Calculated properties

We ran HSE06 on the (100) facet of SrNbNO₂ (#108) (8.3-Å-thick slab) and found that its calculated bandgap energy is 3.20 eV. In the lab, bulk SrNbNO2 (phase not stated) shows a band gap of 1.8 eV. We ran r2SCAN on the (110) facet of Fe₃Co₂Pd (#123) (5.8-Å-thick slab) and found that its calculated bandgap energy is 0.00 eV.